First-principles data

Within rev-vdW-DF2, BiCuOSe (P4/nmm) is found to have an isotropic shear modulus of 32.6 GPa, an isotropic Young's modulus of 86.3 GPa, an isotropic Poisson's ratio of 0.323, an elastic constant C11 of 144 GPa, an elastic constant C12 of 63.7 GPa and an elastic constant C13 of 59.3 GPa. When it is measured, the Young's modulus is 76.5 GPa (tetragonal, ZrSiCuAs type) and the Poisson's ratio is 0.25. Within PBE+D3, chalcopyrite zinc tin phosphide (No. 122) is found to have an isotropic shear modulus of 40.0 GPa, an isotropic Young's modulus of 101 GPa, an isotropic Poisson's ratio of 0.265, an elastic constant C11 of 106 GPa, an elastic constant C12 of 54.5 GPa and an elastic constant C13 of 54.5 GPa.